Simulation summary

Compound & Space group & Theory & Remark & Result & experimental value \\
\hline
ordered Rb$_{0.5}$K$_{0.5}$Au$_{2}$P & I$\bar{4}$, #82 & DFT-PBEsol & doubtful & total (electronic + ionic) dielectric constant 20.5 & - \\
Hf2AlSi2 & Immm & DFT-r2SCAN & - & room-temperature resistivity 22.5 uOhm cm & - \\
LiNbO3-type lithium metatantalate & - & DFT-PBEsol & - & bulk modulus B 131 GPa & bulk modulus 124.6 GPa (single crystal, 298 K, constant E, Reuss value from measured single-crystal elastic constants) \\
LiCaSeCl & R3m, #160 & DFT-PBEsol & - & isotropic shear modulus μ (Hill approximation) 3.33 GPa; E$_{VRH}$ 9.50 GPa; c$_{11}$ 25.84 GPa; c$_{12}$ 20.70 GPa; c$_{13}$ 16.87 GPa & - \\